Computed values

r2SCAN-D4//ωB97X-D3(BJ) run on gas-phase dissociative electron attachment e⁻ + MnMe(CO)3 → MnMe(CO)2⁻ + CO (remark: not checked against measurements; the double hybrid and the other functionals disagree; a ground state's spin is unsure) finished: thermochemical reaction threshold ΔE(0 K) = 0.05 eV
PBE0-D3(BJ)//ωB97X-D3(BJ) run on gas-phase ion-pair formation e⁻ + Ti(NHMe)(OMe)3 → Ti(OMe)3⁻ + NHMe⁺ (rearranged) + e⁻ (remark: not checked against measurements) finished: thermochemical reaction threshold ΔE(0 K) = 9.25 eV
CCSD(T)//ωB97X-D3(BJ) run on the gas-phase dissociative ionization e⁻ + V(SH)3 → V(SH)2⁺ + SH + 2 e⁻ (remark: not checked against measurements; some of this molecule's thresholds have a large triples correction) finished: thermochemical reaction threshold ΔE(0 K) = 10.97 eV
PBE0-D3(BJ)//ωB97X-D3(BJ) run on gas-phase dissociative ionization e⁻ + ZnEt(NHtBu) → ZnEt + NHtBu⁺ (rearranged) + 2 e⁻ (remark: not checked against measurements) finished: thermochemical reaction threshold ΔE(0 K) = 8.10 eV
ωB97M-V//ωB97X-D3(BJ) run on the gas-phase dissociative electron attachment e⁻ + guan → (CH3)2CHNC(N(CH3)2)NC(CH3)2⁻ + H, parent molecule: the neutral radical of the N,N'-diisopropyl-2-dimethylamidoguanidinato ligand (remark: not checked against measurements) finished: thermochemical reaction threshold ΔE(0 K) = 1.46 eV
ωB97M-V//ωB97X-D3(BJ) run on fragmentation of gaseous Sn(NH2) into Sn⁻ and NH2 upon electron attachment (remark: not checked against measurements) finished: thermochemical reaction threshold ΔE(0 K) = 1.91 eV
PBE0-D3(BJ)//ωB97X-D3(BJ) run on gas-phase dissociative electron attachment e⁻ + Hf(NH2)2(NMe2)2 → Hf(NH2)2(NMe2) + NMe2⁻ (remark: not checked against measurements) finished: thermochemical reaction threshold ΔE(0 K) = 3.48 eV
B2GP-PLYP-D3(BJ)//ωB97X-D3(BJ) run on reaction BHCl(g) + e⁻ → BCl⁺(g) + H(g) + 2e⁻ (remark: not checked against measurements) finished: thermochemical reaction threshold ΔE(0 K) = 12.50 eV
CCSD(T)//ωB97X-D3(BJ) run on gas-phase electron-impact dissociative ionization e + BH2(PH3) → BH2⁺ + PH3 + 2e (remark: not checked against measurements) finished: thermochemical reaction threshold ΔE(0 K) = 9.68 eV
CCSD(T)//ωB97X-D3(BJ) run on gas-phase ion-pair formation e⁻ + SiF3(NEtMe) → SiF2(NEtMe)⁺ + F⁻ + e⁻ (remark: not checked against measurements) finished: thermochemical reaction threshold ΔE(0 K) = 10.67 eV
CCSD(T)//ωB97X-D3(BJ) run on the gas-phase dissociative electron attachment e⁻ + SiH2ClBr → SiH2Cl⁻ + Br (remark: not checked against measurements) finished: thermochemical reaction threshold ΔE(0 K) = 2.11 eV
B2GP-PLYP-D3(BJ)//ωB97X-D3(BJ) run on gas-phase dissociative electron attachment e⁻ + Mo(SiMe3)F5 → Mo(SiMe3)F4⁻ + F (remark: not checked against measurements; the neutral has a lower form) finished: thermochemical reaction threshold ΔE(0 K) = 0.72 eV
r2SCAN-D4//ωB97X-D3(BJ) run on gas-phase dissociative ionization e⁻ + ZnMeBr → ZnBr + CH3⁺ + 2 e⁻ (remark: not checked against measurements) finished: thermochemical reaction threshold ΔE(0 K) = 13.10 eV
CCSD(T)//ωB97X-D3(BJ) run on gas-phase reaction of Pd(OAc) with a free electron to produce Pd and the OAc⁻ anion (remark: not checked against measurements) finished: thermochemical reaction threshold ΔE(0 K) = -0.23 eV
PBE0-D3(BJ)//ωB97X-D3(BJ) run on gas-phase dissociative electron attachment e⁻ + CuCp(C2H4) → CuCp⁻ + C2H4 (remark: not checked against measurements; a structure keeps a stray imaginary mode) finished: thermochemical reaction threshold ΔE(0 K) = 0.96 eV
ωB97M-V//ωB97X-D3(BJ) run on reaction GeH2I2(g) + e⁻ → GeHI2⁺(g) + H(g) + 2e⁻ (remark: not checked against measurements) finished: thermochemical reaction threshold ΔE(0 K) = 10.83 eV
ωB97M-V//ωB97X-D3(BJ) run on gas-phase dissociative ionization e⁻ + GaMe(OH2) → Ga(OH2) + CH3⁺ + 2 e⁻ (remark: not checked against measurements) finished: thermochemical reaction threshold ΔE(0 K) = 12.43 eV
PBE0-D3(BJ)//ωB97X-D3(BJ) run on the gas-phase dissociative electron attachment e⁻ + FeCp(SiH3)(CO) → FeCp(SiH3)⁻ + CO (remark: not checked against measurements) finished: thermochemical reaction threshold ΔE(0 K) = -0.09 eV
B2GP-PLYP-D3(BJ)//ωB97X-D3(BJ) run on H⁺ fragment ion production via e⁻ + InH(OH) → In(OH) + H⁺ + 2e⁻ in the gas phase (remark: not checked against measurements) finished: thermochemical reaction threshold ΔE(0 K) = 14.31 eV
ωB97M-V//ωB97X-D3(BJ) run on gas-phase dissociative electron attachment e⁻ + Te(SiMe3)Cl → Te(SiMe3) + Cl⁻ (remark: not checked against measurements) finished: thermochemical reaction threshold ΔE(0 K) = -0.99 eV
r2SCAN-D4//ωB97X-D3(BJ) run on Cl⁻ production by DEA to gas-phase ZrClBr2 with ZrBr2 as the neutral fragment (remark: not checked against measurements) finished: thermochemical reaction threshold ΔE(0 K) = 1.69 eV
B2GP-PLYP-D3(BJ)//ωB97X-D3(BJ) run on gas-phase ion-pair formation e⁻ + RhCp(N2) → Rh(N2)⁺ + Cp⁻ + e⁻ (remark: not checked against measurements; a ground state's spin is unsure) finished: thermochemical reaction threshold ΔE(0 K) = 8.74 eV
r2SCAN-D4//ωB97X-D3(BJ) run on the gas-phase ion-pair formation e⁻ + AsMe2Ph → AsMe2⁺ + Ph⁻ + e⁻ (remark: not checked against measurements) finished: thermochemical reaction threshold ΔE(0 K) = 10.05 eV
PBE0-D3(BJ)//ωB97X-D3(BJ) run on reaction WO2F2(g) + e⁻ → WO2F⁺(g) + F(g) + 2e⁻ (remark: not checked against measurements) finished: thermochemical reaction threshold ΔE(0 K) = 15.77 eV